Calculated properties

compound  symmetry  case  functional  remark  ΔEf [eV]
TiAlNb₂C₄ (titanium aluminum niobium carbide)  P1̄, #2  neutral V_{C} defect (next to 1 Al, 3 Nb and 2 Ti), 32-atom supercell, referenced to the pure elements  PET-MAD-S 1.6 (machine-learned potential)  -  0.80
ZrNb3C4  R-3m  neutral Zr vacancy, 32-atom cell, from the pure elements  SevenNet-0 (machine-learned potential)  -  5.37
SrCa₃Sn₄O₁₂ (strontium calcium tin oxide)  Pm, #6  neutral V_{O} defect (site 3 of 8), 40-atom supercell, referenced to the pure elements  r²SCAN  -  4.79
W₂RuB₂ (tungsten ruthenium boride)  P4/mbm, #127  neutral V_{B} defect, 30-atom supercell, referenced to the pure elements  OFR2  doubtful: it includes the strain energy of another functional's geometry  2.26
LiAg₃Br₄ (lithium silver bromide)  I4̄2m, #121  neutral V_{Ag} defect (site 2 of 2), 32-atom supercell, referenced to the pure elements  revTPSS  doubtful: it includes the strain energy of another functional's geometry  0.54
TaMn₂S₆ (tantalum manganese sulfide)  C2/m, #12  neutral V_{S} defect (next to 3 Mn), 27-atom supercell, referenced to the pure elements  rVV10  -  1.61
Sr2RhPt3Si4  P-4m2  neutral Rh interstitial, 30-atom cell, from the pure elements  BEEF-vdW  doubtful: it includes the strain energy of another functional's geometry  2.24
Na6CdGe2  C2/m  neutral Cd vacancy, 36-atom cell, from the pure elements  r²SCAN  -  1.30
intermetallic BaZnGa  Pnma, #62  neutral V_{Ga} defect, 24-atom supercell, referenced to the pure elements  rev-vdW-DF2  doubtful: it includes the strain energy of another functional's geometry  1.05
Mg₂Pt₃Si (magnesium platinum silicide)  R3̄m, #166  neutral Pt_{Mg} defect, 24-atom supercell, referenced to the pure elements  PET-OMat-S (machine-learned potential)  -  1.14
MgCd₂Zn₃Se₆ (magnesium cadmium zinc selenide)  Cm, #8  neutral V_{Zn} defect (site 3 of 3), 36-atom supercell, referenced to the pure elements  PBEsol  doubtful  3.40
CdSnAsSb  I212121  neutral Cd-on-Sb antisite, 32-atom cell, from the pure elements  PET-OMat-S (machine-learned potential)  -  0.76
Hf₂Nb₂VC₅ (hafnium niobium vanadium carbide)  R3̄m, #166  neutral v_{C} defect (next to 6 Hf), 40-atom supercell, referenced to the pure elements  mBEEF  doubtful: it includes the strain energy of another functional's geometry  1.85
Pt9ZnSn2  P4/mmm  neutral Zn-on-Pt antisite (site 3 of 4), 24-atom cell, from the pure elements  PET-MAD-S 1.6 (machine-learned potential)  -  0.14
Hf₈Al₄CN₃  P3̄m1, #164  neutral V_{N} defect (site 1 of 2), 48-atom supercell, referenced to the pure elements  PBEsol  -  4.83
intermetallic MgYNiCu  F4̄3m, #216  neutral V_{Cu} defect, 32-atom supercell, referenced to the pure elements  PBEsol  -  0.31
Nb₄InGaC₂ (niobium indium gallium carbide)  P6̄m2, #187  neutral V_{In} defect, 32-atom supercell, referenced to the pure elements  r2SCAN+SOC  -  2.27
ordered Sn₀.₄₃₇₅Ge₀.₅₆₂₅  Cm, #8  neutral V_{Sn} defect (site 4 of 7), in the tin-rich limit, using a cell of 48 atoms  vdW-DF3-opt1  doubtful: it includes the strain energy of another functional's geometry  1.84
LiNb₂O₄ (lithium niobium oxide)  Pnnm, #58  neutral V_{Li} defect, 28-atom supercell, referenced to the pure elements  SevenNet-0 (machine-learned potential)  -  2.94
Ba3SrAu4  Im-3m  neutral Sr interstitial, 32-atom cell, from the pure elements  HSE06  doubtful: it includes the strain energy of another functional's geometry  2.93
Nb3Mn8Si  P3m1  neutral Nb vacancy (next to 12 Mn and 4 Nb), 36-atom cell, from the pure elements  MACE-MPA-0 (machine-learned potential)  -  3.52
intermetallic Zr₃PdZn₈  Cm, #8  neutral V_{Zn} defect (site 1 of 4), 36-atom supercell, referenced to the pure elements  r²SCAN  -  0.96
intermetallic Sr₂In₂Al  C2/m, #12  neutral Hᵢ defect, 30-atom supercell, referenced to the pure elements  SOGGA11  doubtful: it includes the strain energy of another functional's geometry  0.15
Sc₃InAl₂N₆ (scandium indium aluminum nitride)  C2/m, #12  neutral In_{Sc} defect (site 2 of 2), 36-atom supercell, referenced to the pure elements  HSE06  doubtful: it includes the strain energy of another functional's geometry  5.04
Ti3Pt2NiGe3  P3m1  neutral Ti vacancy (next to 6 Ge, 3 Ni and 1 Pt), 36-atom cell, from the pure elements  r²SCAN  -  4.70
CaRh₄P₃ (calcium rhodium phosphide)  P4/mmm, #123  neutral V_{P} defect (8-fold site), 32-atom supercell, referenced to the pure elements  PBEsol  -  3.58
intermetallic La₈Ir₃PdAu₄  R3̄m, #166  neutral V_{Ir} defect, 32-atom supercell, referenced to the pure elements  HSE06  doubtful: it includes the strain energy of another functional's geometry  1.65
intermetallic Au₁₂AgIn₃  Amm2, #38  neutral Ag_{In} defect (site 1 of 2), 32-atom supercell, referenced to the pure elements  r²SCAN  -  0.38
TaWS₄ (tantalum tungsten sulfide)  P6̄m2, #187  neutral V_{W} defect, 24-atom supercell, referenced to the pure elements  rev-vdW-DF2  -  6.08
CsAgPbF6  P312  neutral Li interstitial, 27-atom cell, from the pure elements  LDA  doubtful: it includes the strain energy of another functional's geometry  -2.80
intermetallic LiMoOsAl  F4̄3m, #216  neutral Mo_{Os} defect, 32-atom supercell, referenced to the pure elements  PBEsol  -  1.74
NbMo₂RuN₄ (niobium molybdenum ruthenium nitride)  P3m1, #156  neutral V_{Ru} defect, 32-atom supercell, referenced to the pure elements  PBEsol  -  -2.11